First-principles data

LAK on r²SCAN geometries predicts that an In atom (neighbours O at 2.04, 2.06, 2.13, 2.18 and 2.31 Å; nearest metal Ga at 2.92 Å; 4.5 Å from the defect) at an O vacancy (charge +1; the missing O was bonded to 1 In and 3 Zn; nearest metals In at 2.1 Å, Zn at 2.1 Å, Zn at 2.4 Å, Zn at 3.0 Å and Zn at 3.1 Å) in amorphous InGaZnO4 with a low mass density of 4.75 g cm⁻³ (remark: a learned potential made the glass; it may ionize in a larger cell; this form is never the stable one in HSE06) has a s contribution to the local spin moment in the PAW sphere of 0.008 electrons, a p-orbital spin population in the atom's PAW sphere of 0.003 electrons and an atomic d spin population ρd within the PAW radius of 0.000 electrons.